Simulation summary

zinc-blende CdTe (space group F-43m), -1% biaxial strain in the (001) plane / r²SCAN / strain energy: 1.026 meV per atom / average in-plane normal stress (+ tensile, − compressive): -0.416 GPa
SiO₂ (silica) (space group P6₂22, #180), +2% biaxial strain in the (11-20) plane, other dimensions held / Vashishta (force field) / strain energy: 3.714 meV per atom / average in-plane normal stress (+ tensile, − compressive): 2.082 GPa
Co₈W₂NbTi (space group P3m1, #156), +2.25% biaxial strain in the (11-20) plane / PET-OMat-S (machine-learned potential) / strain energy: 13.78 meV per atom / average in-plane normal stress (+ tensile, − compressive): 7.534 GPa
ordered Rb₀.₅K₀.₅NbO₃ (space group P4/mmm, #123), +1.6% uniaxial strain along [001], other dimensions held / r²SCAN / strain energy: 4.036 meV per atom / uniaxial stress (tension positive): 6.049 GPa
Al₅InN₅Sb (space group P3m1, #156), -2% biaxial strain in the (0001) plane / r²SCAN (remark: doubtful) / strain energy: 12.16 meV per atom
Nb4AsP3 (space group Pmm2), +1.5% uniaxial strain along [010], other dimensions held / GGA-PBEsol / strain energy: 3.412 meV per atom / uniaxial stress (tension positive): 4.868 GPa
PbSi₅C₆ (space group P3m1, #156), -0.8% biaxial strain in the (10-10) plane / GFN1-xTB (tight binding) / strain energy: 2.017 meV per atom / average in-plane normal stress (+ tensile, − compressive): -3.343 GPa
Ge3Si3N8 (space group Cc), +2% biaxial strain in the (001) plane / GGA-PBEsol / strain energy: 11.30 meV per atom / average in-plane normal stress (+ tensile, − compressive): 7.943 GPa
cubic SZO (space group Pm3̄m, #221), +1% biaxial strain in the (111) plane / rigid-ion Morse (force field) / strain energy: 2.501 meV per atom / average in-plane normal stress (+ tensile, − compressive): 2.766 GPa
SrTiO3 (space group Amm2), +3% uniaxial strain along [001] / r²SCAN / strain energy: 7.158 meV per atom / uniaxial stress (tension positive): 6.157 GPa
Ba2TiSnO6 (space group P4/mmm), +3% biaxial strain in the (110) plane / rigid-ion Morse (force field) / strain energy: 16.92 meV per atom / average in-plane normal stress (+ tensile, − compressive): 6.407 GPa
ordered Ta₀.₅Nb₀.₅Al₅ (space group P312, #149), +1.5% biaxial strain in the (0001) plane / PET-OMAD-S (machine-learned potential) / strain energy: 4.350 meV per atom / average in-plane normal stress (+ tensile, − compressive): 2.602 GPa
In₂Al₇Ni₆ (space group R3, #146), +2.4% uniaxial strain along [1-100], other dimensions held / PET-OMAD-S (machine-learned potential) / strain energy: 5.376 meV per atom / uniaxial stress (tension positive): 4.906 GPa
Ga₄Hg₁₁P₄Cl₁₆ (space group C2/m, #12), +1% uniaxial strain along [001] / PET-OMAD-S (machine-learned potential) / strain energy: 0.153 meV per atom / uniaxial stress (tension positive): 0.143 GPa
VNb₄Ta₃N₈ (space group Cm, #8), +2.4% biaxial strain in the (001) plane / SevenNet-l3i5 (machine-learned potential) / strain energy: 22.58 meV per atom / average in-plane normal stress (+ tensile, − compressive): 13.31 GPa
HfTiSe4 (space group Cmmm), +4.5% uniaxial strain along [100], other dimensions held / r²SCAN / strain energy: 22.01 meV per atom / uniaxial stress (tension positive): 6.098 GPa
Mo₃HfN₄ (space group P3̄m1, #164), -4.5% biaxial strain in the (0001) plane / SevenNet-0 (machine-learned potential) / strain energy: 79.79 meV per atom / average in-plane normal stress (+ tensile, − compressive): -32.12 GPa
c-boron phosphide, +2.25% biaxial strain in the (001) plane / r²SCAN+D3(BJ)-ATM / strain energy: 14.36 meV per atom / average in-plane normal stress (+ tensile, − compressive): 8.526 GPa
ordered In₀.₅Al₀.₅N (space group Cm, #8), -0.8% biaxial strain in the (001) plane / MACE-MPA-0 (machine-learned potential) / strain energy: 1.312 meV per atom / average in-plane normal stress (+ tensile, − compressive): -2.024 GPa
ordered Zr₀.₂₅Ti₀.₇₅S₂ (space group C222, #21), -1.5% biaxial strain in the (001) plane, other dimensions held / MACE-MPA-0 (machine-learned potential) / strain energy: 3.129 meV per atom / average in-plane normal stress (+ tensile, − compressive): -1.638 GPa
Al₃NPAs (space group P3m1, #156), +1.5% uniaxial strain along [0001] / MACE-MPA-0 (machine-learned potential) / strain energy: 2.086 meV per atom / uniaxial stress (tension positive): 2.493 GPa
LaIn6 (space group P4/nbm), +1.5% uniaxial strain along [100] / GGA-PBEsol (remark: doubtful) / strain energy: 1.654 meV per atom
Ge₂As₂Te₅ (space group P3̄m1, #164), -1% uniaxial strain along [11-20] / rev-vdW-DF2 / strain energy: 0.657 meV per atom / uniaxial stress (tension positive): -0.772 GPa
GaIn₅P₆ (space group P4̄m2, #115), +1% uniaxial strain along [001] / GGA-PBEsol / strain energy: 0.391 meV per atom / uniaxial stress (tension positive): 0.605 GPa